compound & method & remark & binding energy E$_{b}$ [meV Å⁻²] & interfacial distance [Å] & interfacial dipole [eV] \\
\hline
ZrSeS on WSSe & r²SCAN+rVV10 & - & 15.64 & 3.481 & 0.089 \\
bilayer with Bi$_{2}$Te$_{3}$ on top of SnS & r²SCAN+rVV10 & unreliable, as it has next to no gap & 17.87 & 3.396 & 0.114 \\